{"formula": "HfGeZr2O8", "sg": "P1", "case": "periodic 1/1 multilayer", "xc": "PBE", "mean distance from Ge to its 7 nearest neighbours [Å]": 2.141}